Computed values

When ScHf<sub>3</sub>C<sub>2</sub>S<sub>2</sub> [P3m1] is calculated with DFT-HSE06 (remark: doubtful: it includes the strain energy of another functional's geometry), the formation energy is -1.49 eV per atom. We ran vdW-DF-cx on BaIrS<sub>2</sub> [Cmcm] and found that its formation energy is -1.27 eV per atom. We ran MACE-MPA-0 (machine-learned potential) on Ga<sub>3</sub>FeN<sub>4</sub> [P-43m] (remark: not the ground state) and found that its formation energy is -0.23 eV per atom. We ran DFT (LDA) on KTlTe2 [I4/mcm] and found that its formation energy is -0.53 eV per atom. When Ca<sub>2</sub>Pb<sub>4</sub>TeSe<sub>3</sub>S<sub>2</sub> [Pmm2] is calculated with DFT-r2SCAN, the formation energy is -1.16 eV per atom. When Fe<sub>3</sub>Ga<sub>2</sub>Ge<sub>4</sub> [Cmcm] is calculated with SevenNet-0 (machine-learned potential) (remark: doubtful: it relaxed to a cell whose proportions differ from the given one's by over 8%), the formation energy is -0.11 eV per atom. We ran DFT-r2SCAN on Cu<sub>6</sub>Hf<sub>2</sub>ZrAs<sub>6</sub> [P-31m] and found that its formation energy is -0.53 eV per atom. We ran DFT-PBEsol on Sc<sub>6</sub>Te<sub>3</sub>S<sub>2</sub> [C2] and found that its formation energy is -1.31 eV per atom. When MgZn<sub>3</sub>O<sub>4</sub> [Cmcm] is calculated with r2SCAN+rVV10, the formation energy is -1.94 eV per atom. We ran PET-OMat-S (machine-learned potential) on Ir<sub>3</sub>Fe<sub>2</sub>Ni<sub>2</sub> [Cmcm] and found that its formation energy is -0.02 eV per atom. When V<sub>2</sub>Mo [I4/mmm] is calculated with r2SCAN+SOC, the formation energy is -0.09 eV per atom. We ran rVV10 on a nanosheet of GeBiGaTe<sub>4</sub> [C2/m] (1-layer slab) and found that its formation energy is -0.07 eV per atom. We ran SevenNet-0 (machine-learned potential) on ilmenite MgSnO<sub>3</sub> and found that its formation energy is -2.12 eV per atom. When RuAl6Si2 [P-62m] is calculated with PET-OMAD-S (machine-learned potential), the formation energy is -0.20 eV per atom. We ran DFT-HSE06 on SrCuBi [P6<sub>3</sub>/mmc] (remark: doubtful: it includes the strain energy of another functional's geometry) and found that its formation energy is -0.69 eV per atom. When Nb<sub>3</sub>S<sub>4</sub> [P-3m1] is calculated with MACE-MPA-0 (machine-learned potential) (remark: doubtful: it includes the strain energy of another functional's geometry), the formation energy is -1.05 eV per atom. When Zn<sub>4</sub>C<sub>4</sub>PN<sub>7</sub> [P1] is calculated with PET-OMAD-S (machine-learned potential), the formation energy is -0.01 eV per atom. When a nanosheet of VCdI<sub>4</sub> [C2/m] (1-layer slab) is calculated with DFT (LDA) (remark: doubtful: it includes the strain energy of another functional's geometry), the formation energy is -0.81 eV per atom. When GaAl<sub>4</sub>P<sub>4</sub>As [Imm2] is calculated with DFT-HSE06, the formation energy is -0.67 eV per atom. When MgTiNi<sub>2</sub>Sb<sub>2</sub> [I-42d] is calculated with DFT-PBEsol, the formation energy is -0.59 eV per atom. We ran MACE-MPA-0 (machine-learned potential) on NiCuSn<sub>2</sub> [P-3m1] and found that its formation energy is -0.14 eV per atom. We ran r2SCAN+rVV10 on NiCu3 [Pmmn] and found that its formation energy is 0.04 eV per atom. When Zr<sub>4</sub>C<sub>3</sub>O [Cmmm] is calculated with SevenNet-0 (machine-learned potential), the formation energy is -1.37 eV per atom. We ran DFT-HSE06 on Cu<sub>4</sub>Hg<sub>2</sub>Si<sub>2</sub>S<sub>4</sub>TeSe<sub>3</sub> [P1] and found that its formation energy is -0.43 eV per atom. When Mg2CdSc6In3 [C2/m] is calculated with DFT-PBEsol, the formation energy is -0.35 eV per atom. We ran DFT-r2SCAN on Sc<sub>2</sub>ZnAl [P4/mmm] and found that its formation energy is -0.47 eV per atom. When Pt<sub>3</sub>TeSe<sub>5</sub> [Cm] is calculated with rev-vdW-DF2, the formation energy is -0.37 eV per atom. When AgH3NBr [P21/m] is calculated with DFT-PBEsol, the formation energy is -0.44 eV per atom. We ran r2SCAN+D3(BJ) on ScBiO<sub>3</sub> [Pnma] and found that its formation energy is -2.59 eV per atom. When Hf<sub>3</sub>SSe<sub>3</sub>Te<sub>2</sub> [Cm] is calculated with optB88-vdW (remark: doubtful: it includes the strain energy of another functional's geometry), the formation energy is -1.32 eV per atom. We ran DFT (LDA) on Sn<sub>3</sub>Si<sub>4</sub>C<sub>3</sub> [Cm] (remark: doubtful: it includes the strain energy of another functional's geometry) and found that its formation energy is 0.41 eV per atom. We ran PET-OMAD-S (machine-learned potential) on BaSrCuGe [R3m] and found that its formation energy is -0.38 eV per atom.